DFT results

## SnV₂Nb (Ama2)
r²SCAN with spin–orbit coupling results
magnetic anisotropy constant K: 0.032 MJ/m³
MCA energy: 0.0066 meV per magnetic atom

## In₈CoY₂ (P4/mmm)
r²SCAN with spin–orbit coupling results
magnetic anisotropy constant K: 0.18 MJ/m³
MCA energy: 0.28 meV per magnetic atom

## Ni₃CoNb₂ (P6₃/mmc)
r²SCAN with spin–orbit coupling results
magnetic anisotropy constant K: 0.75 MJ/m³
MCA energy: 0.36 meV per magnetic atom
μ₀H_a: 4.2 T
magnetic hardness parameter: 2.14
upper bound on (BH)_max: 41 kJ/m³

## AlCrW (P3m1)
r²SCAN with spin–orbit coupling results
magnetic anisotropy constant K: 0.010 MJ/m³
MCA energy: 0.0028 meV per magnetic atom

## CrPd4PtP (P4/mmm)
r²SCAN with spin–orbit coupling results
magnetic anisotropy constant K: 1.35 MJ/m³
MCA energy: 0.88 meV per magnetic atom
μ₀H_a: 8.5 T
magnetic hardness parameter: 3.25
upper bound on (BH)_max: 32 kJ/m³

## FeLi₂O₃ (C2/m)
r²SCAN with spin–orbit coupling results
magnetic anisotropy constant K: 3.01 MJ/m³
MCA energy: 0.97 meV per magnetic atom

## GaNiFe (P3m1)
r²SCAN with spin–orbit coupling results
magnetic anisotropy constant K: -0.068 MJ/m³
MCA energy: -0.010 meV per magnetic atom

## AlMnAg₂Se₄ (I-4)
r²SCAN with spin–orbit coupling results
magnetic anisotropy constant K: 0.023 MJ/m³
MCA energy: 0.028 meV per magnetic atom

## Co₈ZrY₃ (R3m)
r²SCAN with spin–orbit coupling results
magnetic anisotropy constant K: 0.043 MJ/m³
MCA energy: 0.0061 meV per magnetic atom
μ₀H_a: 0.23 T
magnetic hardness parameter: 0.49
upper bound on (BH)_max: 45 kJ/m³

## AuPd₂Mn₂ (C2/m)
r²SCAN with spin–orbit coupling results
magnetic anisotropy constant K: 0.33 MJ/m³
MCA energy: 0.080 meV per magnetic atom

## AuPd₂V (Pmmm)
r²SCAN with spin–orbit coupling results
magnetic anisotropy constant K: 0.22 MJ/m³
MCA energy: 0.084 meV per magnetic atom

## K2Cr(CO3)(PO4) (P21/m)
r²SCAN with spin–orbit coupling results
magnetic anisotropy constant K: 0.035 MJ/m³
MCA energy: 0.038 meV per magnetic atom

## VPd2 (Immm)
r²SCAN with spin–orbit coupling results
magnetic anisotropy constant K: 0.34 MJ/m³
MCA energy: 0.093 meV per magnetic atom

## Ti₃NiS₆ (R-3)
r²SCAN with spin–orbit coupling results
magnetic anisotropy constant K: 0.0094 MJ/m³
MCA energy: 0.010 meV per magnetic atom

## Li3TiV3O8 (C2/m)
r²SCAN with spin–orbit coupling results
magnetic anisotropy constant K: 0.13 MJ/m³
MCA energy: 0.040 meV per magnetic atom

## V₂PdAgS₄ (P-3m1)
r²SCAN with spin–orbit coupling results
magnetic anisotropy constant K: 0.019 MJ/m³
MCA energy: 0.0081 meV per magnetic atom

## NiTeSe₄ (C2/m)
r²SCAN with spin–orbit coupling results
magnetic anisotropy constant K: 0.39 MJ/m³
MCA energy: 0.33 meV per magnetic atom

## LaFe2Ga2C (P4/mmm)
r²SCAN with spin–orbit coupling results
magnetic anisotropy constant K: -0.21 MJ/m³
MCA energy: -0.059 meV per magnetic atom

## CrV₂Ge (P4₂/mmc)
r²SCAN with spin–orbit coupling results
magnetic anisotropy constant K: 0.057 MJ/m³
MCA energy: 0.019 meV per magnetic atom

## Ru₃Y₂Ge (R-3m)
r²SCAN with spin–orbit coupling results
magnetic anisotropy constant K: 1.55 MJ/m³
MCA energy: 0.34 meV per magnetic atom
μ₀H_a: 17 T
magnetic hardness parameter: 6.11
upper bound on (BH)_max: 10 kJ/m³

## FeCoS₄ (P2/m)
r²SCAN with spin–orbit coupling results
magnetic anisotropy constant K: 0.098 MJ/m³
MCA energy: 0.051 meV per magnetic atom

## CuNiCoGe (F-43m)
r²SCAN with spin–orbit coupling results
magnetic anisotropy constant K: 0.19 MJ/m³
MCA energy: 0.055 meV per magnetic atom

## Al₃FeSc₃Si₂ (P-62m)
r²SCAN with spin–orbit coupling results
magnetic anisotropy constant K: 0.15 MJ/m³
MCA energy: 0.14 meV per magnetic atom

## Sc2FeRh5B2 (P4/mbm)
r²SCAN with spin–orbit coupling results
magnetic anisotropy constant K: -0.63 MJ/m³
MCA energy: -0.52 meV per magnetic atom